- Zn₈AgAu (space group P2/m): PBEsol volume per atom 14.8 Å³ per atom
- Rb2CsIrO6 (space group Fm-3m): PBEsol (remark: doubtful: two programs disagree under PBEsol) median ħω of optical transitions 1.873 eV
- TiTa2W3 (space group Cmm2): r2SCAN formation energy 0.00 eV atom⁻¹
- ZrTeS₄ (space group P2/m): DD-RSH-CAM calculated E_gap 1.50 eV